Simulation summary

At the LAK on r²SCAN geometries level, an O atom (bonded to 1 Ga and 3 Zn; 2.99 Å from the defect) at an O vacancy (charge 0; the missing O was bonded to 4 Zn; nearest metals Zn at 1.6 Å, Zn at 1.8 Å, Zn at 1.9 Å, Zn at 2.6 Å and Ga at 3.5 Å) in amorphous phase of In-Ga-Zn-O with 1:3:6 cation stoichiometry (remark: such values missed their lab check; a learned potential made the glass) shows an electric quadrupole coupling constant C_Q of the O-17 nucleus of 3.93 MHz.

According to DFT-r2SCAN, an O atom (bonded to 3 In; 2.78 Å from the defect) at an O vacancy holding one H (charge +1; as H on metal; the missing O was bonded to 3 In and 1 Zn; nearest metals In at 1.9 Å, In at 2.3 Å, In at 2.3 Å, Zn at 2.7 Å and In at 3.3 Å) in indium zinc oxide (amorphous, 2 In per 1 Zn) (remark: such values missed their lab check; a learned potential made the glass) has an electric quadrupole coupling constant C_Q of the O-17 nucleus of 5.19 MHz and an EFG asymmetry parameter η of 0.69.

According to DFT-r2SCAN, an O atom (bonded to 1 Ga and 2 Zn; 3.07 Å from the defect) at an O vacancy (charge +2; the missing O was bonded to 2 Ga and 1 Zn; nearest metals Zn at 1.6 Å, Ga at 2.2 Å, Ga at 2.6 Å, Zn at 3.2 Å and Ga at 3.3 Å) in gallium zinc oxide (amorphous, 1 Ga per 1 Zn) (remark: such values missed their lab check; a learned potential made the glass; includes a lasting rearrangement of the glass; the sign means little, as η is near 1) has an electric quadrupole coupling constant C_Q of the O-17 nucleus of 3.95 MHz and an EFG asymmetry parameter η of 1.

According to HSE06 on r²SCAN geometries, an O atom (bonded to 2 Ga and 1 Zn; 2.92 Å from the defect) at interstitial H (charge +1; as a hydroxyl; nearest metals Ga at 2.4 Å, Ga at 2.4 Å, Ga at 2.5 Å, Ga at 2.9 Å and Zn at 3.1 Å) in amorphous Ga-Zn oxide (Ga:Zn = 5:1) (remark: such values missed their lab check; a learned potential made the glass) has an electric quadrupole coupling constant C_Q of the O-17 nucleus of 5.70 MHz.